DFT results

Crystal & Space group & Functional & Result \\
\hline
NiRb₃O₂ & P4₂/mnm, no. 136 & r2SCAN+rVV10 & bandgap pressure coefficient αP -22.1 meV/GPa; calculated change in band gap per unit volumetric strain 0.67 eV; calculated slope of the minimum direct gap vs. ln(V/V0) 0.33 eV; volume dependence of the magnetic moment, ∂ln m/∂ln V 0.20; bulk modulus of elasticity 30.5 GPa \\
CuPS₃ & P4₂/mnm, no. 136 & r²SCAN & bandgap pressure coefficient αP -26.7 meV/GPa; calculated change in band gap per unit volumetric strain 0.72 eV; calculated slope of the minimum direct gap vs. ln(V/V0) 0.72 eV; bulk modulus of elasticity 27.1 GPa \\
PaCo₂Ba₂O₆ & R3̄m, no. 166 & r2SCAN+U & bandgap pressure coefficient αP -0.6 meV/GPa; calculated change in band gap per unit volumetric strain 0.05 eV; calculated slope of the minimum direct gap vs. ln(V/V0) 0.34 eV; volume dependence of the magnetic moment, ∂ln m/∂ln V 0.22; bulk modulus of elasticity 90.5 GPa \\
HgRb₆Se₄ & P6₃mc, no. 186 & r2SCAN+rVV10 & bandgap pressure coefficient αP 17.9 meV/GPa; calculated change in band gap per unit volumetric strain -0.33 eV; calculated slope of the minimum direct gap vs. ln(V/V0) -0.33 eV; bulk modulus of elasticity 18.5 GPa \\